Computed values

amorphous In-Zn oxide (In:Zn = 2:1), O atom (neighbours Zn at 1.88 Å (which has 4 O), Zn at 2.01 Å (5 O), In at 2.12 Å (6 O); 2.95 Å from the defect) at an O vacancy (charge +2; the missing O was bonded to 2 In and 1 Zn; nearest metals In at 2.1 Å, Zn at 2.4 Å, In at 3.0 Å, Zn at 3.0 Å and In at 3.2 Å) by r2SCAN with half a core hole (remark: such values missed their lab check; a learned potential made the glass; includes a lasting rearrangement of the glass) => shift of the onset of the O K-edge absorption (relative to the same atom without the defect) -0.47 eV, shift of the centroid of the O K-edge absorption (relative to the same atom without the defect) 0.00 eV